Within DFT-HSE06, orthorhombic Nb2Ir3Pt3 (Fmmm, no. 69) is found to have an E_form of -0.71 eV/atom.
tetragonal Ti4RhAg (P4/mmm, no. 123) was studied in MACE-MPA-0 (machine-learned potential), where its E_form equals -0.33 eV/atom.